When rhombohedral InSiS3 (R-3, rhombohedral) (temperature: 300) is calculated with Boltzmann equation in r2SCAN+rVV10, the mean width of the phonons, as a share of their frequency, in r2SCAN with dispersion forces at 300 K is 1.7 % and the share of the lattice thermal conductivity that is tunnelling between modes at 300 K by the Boltzmann equation in r2SCAN is 2.78 %.